Within PBEsol on r2SCAN geometries, an extra Ag atom in amorphous In2O3 (Fermi level at mid-gap) (remark: not checked against measurements; a learned potential made the glass) is found to have a most stable charge state of 2 e.
F on C's site at the C core of the Frank partial of vacancy type in SiC (space group P63mc) (4H polytype, Burgers vector 1/4[0001], line along ⟨11-20⟩, fault plane (0001), lowest core structure found, one defect per 12.3 Å of line) was studied in HSE06 on r2SCAN geometries (remark: not checked against measurements), where its most stable charge state (at the core, Fermi level at mid-gap) equals 1 e, its most stable charge state (in the bulk, Fermi level at mid-gap) equals 1 e, its transition level above the bulk valence band (+1/0, at the core) equals 1.64 eV, its transition level above the bulk valence band (+3/+1, in the bulk) equals 1.12 eV, its transition level above the bulk valence band (+1/0, in the bulk) equals 2.88 eV and its transition level above the bulk valence band (0/-1, in the bulk) equals 3.02 eV.
amorphous SiBCN with 8% H and one added Y atom (Fermi level at the middle of the band gap) was studied in r²SCAN (remark: not checked against measurements; the glass is a bond-switching model; the cell was lower at charge 0, which isn't counted; the guest binds to a flaw of the glass in some cells), where its most stable charge state equals 1 e.
an extra Y atom in fluorosilicate glass (SiOF) with 7% F (Fermi level at mid-gap) was studied in r²SCAN (remark: not checked against measurements; the glass is a bond-switching model), where its most stable charge state equals 1 e.
an extra Ge atom in porous OSG (SiCOH) with CH3:Si = 2:3 (Fermi level at the middle of the band gap) was studied in r2SCAN+rVV10 on r2SCAN geometries (remark: not checked against measurements; the glass is a bond-switching model; no lower charge was tried), where its most stable charge state equals 0.00 e.
an extra Ir atom in amorphous Ta2O5 (Fermi level at mid-gap) was studied in HSE06 on r2SCAN geometries (remark: not checked against measurements; a learned potential made the glass), where its most stable charge state equals 3 e.
Within HSE06 on r2SCAN geometries, H interstitial at the P-core 30° Shockley partial dislocation in gallium phosphide (space group F-43m) (Burgers vector 1/6⟨112⟩, line along ⟨110⟩, glide plane (111), core structure: glide set, with its core atoms paired along the line, one defect per 15.4 Å of line) (remark: not checked against measurements) is found to have a most stable charge state (at the core, Fermi level at mid-gap) of -1 e, a most stable charge state (in the bulk, Fermi level at mid-gap) of 1 e and a transition level above the bulk valence band (+1/-1, in the bulk) of 1.30 eV.
H interstitial at the In-core 90° Shockley partial dislocation in indium phosphide (space group F-43m) (Burgers vector 1/6⟨112⟩, line along ⟨110⟩, glide plane (111), core structure: glide set, with the double-period reconstruction, one defect per 16.7 Å of line) was studied in HSE06 on r2SCAN geometries (remark: not checked against measurements), where its most stable charge state (at the core, Fermi level 64% of the way up the gap) equals 1 e, its most stable charge state (in the bulk, Fermi level 64% of the way up the gap) equals 1 e and its transition level above the bulk valence band (+1/-1, in the bulk) equals 1.33 eV.